## zircon-type HfSiO4, pressurized to 15 GPa
LDA results
theoretical direct gap Eg,dir: 6.056 eV

## Ag2Cu3Sr (P6/mmm)
PBEsol results
bulk elastic modulus: 88 GPa

## FeRe2MnB4 (Pm)
PET-OMat-S (machine-learned potential) results
bulk elastic modulus: 277 GPa

## GaIn2NSb2 (P3m1), (11-20) biaxial strain, ε = -1.5%
r2SCAN results
polarization-averaged intraband plasma energy: 1.957 eV
ρ0λ averaged over transport directions: 66.81 10⁻¹⁶ Ω m²
energy difference ΔE with respect to the unstrained lattice: 3.703 meV atom⁻¹
mean in-plane normal stress in the tension-positive convention: -1.644 GPa